Within r2SCAN meta-GGA, CaTaIr (101) in P4/nmm (3.7 Å thick film) is found to have a density of states within about 0.2 eV of the Fermi energy of 1.182 states/eV per atom.
Within SCAN, a neutral Si-on-vanadium antisite defect in MgVSiO₅ in Cc (32-site supercell, all Δμ = 0 relative to the elemental phases) (remark: doubtful: it includes the strain energy of another functional's geometry) is found to have a formation energy of -0.4 eV.
The (100) surface of Cu2HfS3 in P21/m (6.0 Å film) was studied in rev-vdW-DF2, where its ionisation energy equals 5.1 eV.
CoNi₂Ga₆ in P-3m1 was studied in DFT (PBEsol), where its softest optical mode frequency at q = 0 (negative if unstable) equals 55.11 cm⁻¹.